Simulation summary

When unstrained TiN (rock-salt (B1), Fm-3m) is measured, the band gap is 0 eV (a metal, no gap). Calculations on rock-salt TiN (+2% equibiaxial strain in (111), other strain components zero) with r2SCAN yield a calculated bandgap energy of 0.00 eV.
With HSE06, we obtain for Ag2AsGaO4 [P-3m1] a calculated bandgap energy of 1.31 eV.